At the ωB97X-D3(BJ) level, the transition state of the gas-phase reaction Si(CH3)3(N(CH3)2) + Si(NH2)(OSiH3)3 → Si(CH3)3(NH2) + Si(OSiH3)3(N(CH3)2) (singlet path; second reactant: a molecular model of an amino group on oxide; surface modeled: silicon oxynitride) shows a magnitude of the imaginary wavenumber of 76 1/cm and a Hirshfeld partial charge summed over the first reactant's atoms of 0.16 e.